Simulation summary

| Crystal | Space group | Case | Functional | Remark | Result |
|---|---|---|---|---|---|
| tetragonal AlLaLi2Te4 | I-42m | - | HSE06 | - | calculated band gap 1.65 eV |
| trigonal SnSe2O6 | P-3 | - | r²SCAN+rVV10 | - | calculated least direct gap 3.36 eV |
| rhombohedral VNbC2 | R-3m | - | r²SCAN | - | density 6.89 g/cm³; energy above competing phases 85 meV/atom; cohesive energy 7.11 eV/atom; states at Fermi level 0.40 per eV per atom |
| rhombohedral Au12Cu3Pt4 | R3 | - | r²SCAN | - | net moment 0.00 μB per atom |
| tetragonal TiZrGe | P4/nmm | without spin polarization | r²SCAN | - | volume 18.1 Å³ per atom |
| triclinic Li5Rb27Si32 | P1 | - | HSE06 | - | calculated least direct gap 2.09 eV; calculated band gap with spin-orbit coupling 2.06 eV; density 2.50 g/cm³; energy above competing phases 10 meV/atom |
| tetragonal ordered Mg0.5Hg0.25Cd0.25S | I-42m | - | r²SCAN | - | density-of-states mass of the electrons 0.22 mₑ; density-of-states mass of the holes 2.05 mₑ; electrons' least distance to the next band, among the states near their edge 2.12 eV; electron mass in the lightest direction 0.22 mₑ; electron mass in the heaviest direction 0.25 mₑ; distance from the electrons' edge to the other spin's 0.00 eV |
| rhombohedral Bi7Li6Te14 | R-3 | (10-11) slab | r²SCAN+rVV10 | perhaps lowered by a distortion | surface energy 0.43 J/m² |
| rhombohedral Nb4NaC2N3 | R-3m | (0001) slab | the study of adsorption in HSE06 (starting from r²SCAN's structures) | - | adsorption energy of H by HSE06 -0.63 eV; adsorption energy of Cl by HSE06 -1.91 eV; adsorption energy of H less that of Cl by HSE06 1.28 eV |
| orthorhombic CoLaGe2 | Cmcm | (001) slab | r²SCAN | - | surface energy 1.09 J/m² |
| monoclinic ZnSb2F8 | C2/m | - | HSE06 | - | calculated band gap 5.77 eV |
| ErPdGa2 | Cmcm | - | r²SCAN | 4f levels left out | calculated band gap 0.00 eV |
| tetragonal HgPd9Na2 | P4/mmm | (110) slab | r²SCAN | - | work function 4.12 eV |
| Ti7Ta5Pd16 | P4/mmm | (110) surface | learned potential, on a structure that it relaxed and DFT didn't | - | adsorption energy of H by a learned potential, on a structure that it relaxed and DFT didn't -1.11 eV |
| cubic Fe8Mn3Si5 | Pm-3m | (110) slab | RPBE | on the MnFe2Si side of (110), next to Fe and Mn | barrier to splitting gaseous N2 in RPBE 0.99 eV |
| orthorhombic GaBeAsTe | Pmn21 | (010) slab, against: water | band alignment (HSE06, as a correction to r²SCAN+rVV10) | - | margin for making hydrogen at pH 7 by HSE06 0.87 eV; margin for making oxygen at pH 7 by HSE06 0.11 eV; limiting margin for splitting neutral water by HSE06 at the most stable face 0.11 eV |